DFT results

The (10-10) surface of Mn2Cr5SbO12 [P-3m1] was studied in r2SCAN, where its ΔE_ads of undissociated H2 at the r²SCAN level equals -0.32 eV.

NaSr6Ni8Ir2Zn3Si2 [P-3m1] was studied in r2SCAN+rVV10, where its volume per atom equals 22 Å3/atom.

Within DD-RSH-CAM with spin-orbit coupling, Ge1 Mg18 S13 Se6 [R-3, rhombohedral] is found to have a calculated E_g^dir − E_g (DD-RSH-CAM) of 0.41 eV.

Within r2SCAN, O27 Si8 W4 [P4, tetragonal] (remark: the magnetic order is undecided) is found to have a total magnetic moment per atom of 0.1 μB per atom.

Within PBEsol, ThPt12 [I4/mmm] is found to have a total magnetic moment per atom of 0.0 μB per atom.

Within r2SCAN, at 300 K with vibrations, Mg8WO4(SO4)7 [Cmm2] is found to have a phonon-corrected volume V at 300 K from the r2SCAN meta-GGA of 11.55 Å3/atom.

Ge5 Hf6 [Ibam, orthorhombic] was studied in r2SCAN, where its formation energy from the elements equals -0.7 eV atom⁻¹.

Within r2SCAN+D4, La3N2F2 [R-3m] is found to have a K_0 of 57 GPa.

Ba2 O10 Pb1 S1 Si2 [Pnma, orthorhombic] was studied in an optimally tuned hybrid (PBE-based), where its tuned amount of Fock exchange in the short range equals 31.7 % and its spatial spread of the Wannier orbital on which the hybrid functional is tuned equals 1.26 Å².

Within r2SCAN, Mo3 Os1 Ti2 V1 [Pnma, orthorhombic] is found to have a density ρ of 9.89 g/cc, an E_hull (compound itself excluded from the hull) of 14 meV atom⁻¹, a cohesive energy E_c of 5.90 eV atom⁻¹ and a total DOS at the Fermi energy of 0.69 per eV per atom.

The (10-10) surface of MgSnF6 [P-31c] (against: Si) was studied in r2SCAN+rVV10 (remark: about 1.3 eV more on a face of like energy), where its ionisation energy I at the semilocal level equals 10.47 eV and its E_vac − E_CBM (semilocal DFT) equals 4.28 eV.

S3 Sc2 [Cm, monoclinic] was studied in r2SCAN+rVV10, where its G-modulus equals 41 GPa and its Young's modulus E equals 102 GPa.